Computed values

Crystal & Symmetry & Case & Theory & Remark & Result \\
\hline
niobium & Im-3m, #229 & substitutional Cd impurity & DFT-r2SCAN & - & net Bader charge of cadmium -0.80 e; μ(Cd) 0 Bohr magnetons; shortest Cd-Nb interatomic distance 2.95 Å \\
MgF$_2$ (bulk) & P42/mnm & etch reaction MgF2(s) + Htfac(g) → MgF(tfac)(g) + HF(g) (tfac = trifluoroacetylacetonate) & rev-vdW-DF2//r2SCAN+rVV10 & only r2SCAN+rVV10 has a lab check's verdict & overall energy of reaction per atom etched 3.09 eV \\
gallium phosphide & - & pair made of a substitutional N impurity at the P site and a Ga-site vacancy, charge -2, spin 1/2, about C1 symmetry, nucleus: P with 4 Ga at 2.36 to 2.41 Å, 7.45 Å from the atom with the most spin & PBEsol on HSE06 geometries & the isotropic part lacks core polarization; in a test radical the isotropic part was over 25% off the all-electron value & isotropic component of the phosphorus-31 hyperfine tensor 28.9 MHz; anisotropic part of the ³¹P hyperfine tensor, (A∥ − a$_{iso}$)/2 13.6 MHz \\
aqueous cleavage of the Ge-O bond of GeH2(GeH3)-OH (a cluster model of germanium) by water & - & extra explicit H2O: 3, medium: pure water, mechanism: associative & r2SCAN-D4/SMD//B3LYP-D4 & this method missed its lab check & G(reactant complex) − G(separated reactants) at 25 °C 11.1 kJ mol⁻¹; Gibbs free energy change for forming the intermediate adduct from the separated reactants at 25 °C 89.9 kJ mol⁻¹; Gibbs free energy of the product complex relative to the separated reactants at 25 °C 13.4 kJ mol⁻¹ \\
dissociation of adsorbed AlI into adsorbed Al and I on Al/Rh-terminated RhAl(110) precovered with 8.9 O per nm² & - & simulation cell of 1.01 nm² in the surface plane & rev-vdW-DF2 & this method missed its lab check on clean surfaces' barriers; the surface itself rearranges; may include a further rebuilding of the surface; any barrier to entering the layer is left out & apparent activation energy relative to the gas-phase reactant -3.26 eV \\
twofold-coordinated O with a dangling bond (bonded to two Hf) near the a-HfO$_2$/monolayer-WSe$_2$ interface & - & 1.2 Å into the amorphous HfO2 from interface 2, total charge 0, reaction: O-H + H′2 → O-H′ + HH′ & RPBE & one path at one site in one model; an end point may not be fully relaxed; more than one step, with one saddle converged; not checked against measurements & E(TS) w.r.t. isolated passivated site (q = 0) + gas-phase H$_2$ 1.73 eV \\
the aqueous cleavage of the Si-Cl bond of Si(SiH3)3-Cl (a cluster model of silicon after a halogen's etch) by HF2⁻ & - & 4 further explicit waters, etchant at 1 mol/L, associative path & r2SCAN-D4/SMD//B3LYP-D4 & this method missed its lab check; no saddle was found, so a constrained structure stands in for it & Gibbs free energy of the first transition state (Si-F bond formation) relative to the separated reactants at 25 °C 25.8 kJ mol⁻¹; ΔG$_{TS2}$ relative to the free reactants (Si-Cl breaking, T = 25 °C) -7.7 kJ mol⁻¹ \\
initial complex formed between Ta(CH$_3$)$_3$Cl$_2$ and HI in the gas phase before protolytic cleavage to Ta(CH$_3$)$_3$ClI and HCl & - & 2S+1 = 1 & ωB97X-D3(BJ) & - & relative entropy at 298 K and 1 bar (vs. separated reactants) -107.9 J/(mol K); overall charge on the first reactant's atoms by Hirshfeld (stockholder) partitioning -0.04 e \\
interstitial O near the interface of SiO2 on Si0.75Ge0.25(110) strained to Si & - & 3.3 Å into the amorphous SiO2 from interface 1, bonded to 2 Si at charge 0, bonded to 2 Si at charge -2 & DFT-HSE06 & one site in one model; its rebonding leaves an atom further out short of a bond; this method missed its lab check & isotropic HFCC (29Si) of the atom with the largest spin population, charge state -1 -297.5 MHz \\
reactant complex of the gas-phase ligand exchange TaBr5 + Al(N(CH3)2)3 → Ta(N(CH3)2)Br4 + Al(N(CH3)2)2Br & - & 2S+1 = 1 & ωB97X-D3(BJ) & - & relative entropy at 298 K and 1 bar (vs. separated reactants) -177.8 J/(mol K); length of the additional Ta-H bond between the two reactants 2.12 Å; Mayer bond index of the additional Ta–H bond joining the two reactants 0.17; overall charge on the first reactant's atoms by Hirshfeld (stockholder) partitioning 0.06 e \\
hydroxylated monoclinic ZrO$_2$(-111) surface (4.5 bridging OH/nm²) & - & C atom (bonded to O and 2 C, and to O of the surface) of intact adsorbed acetone, surface concentration Γ = 0.75 nm⁻² & HSE06 ΔSCF on r2SCAN+rVV10 geometries & its lab check passed, but had no case like this; a bond of the surface opens & C 1s binding energy (referenced to the vacuum level of the adsorbate-free surface, calibrated to one measured line) 292.58 eV \\
homogeneous gas-phase silylation step RuF₅ + SiHCl₃ → Ru(SiCl₃)F₄ + HF & - & - & ωB97M-V//ωB97X-D3(BJ) & not checked against measurements; a far lower saddle may exist & ΔH$_{act}$ at 298 K (quartet PES, separated reactants as zero) 71.8 kJ mol⁻¹ \\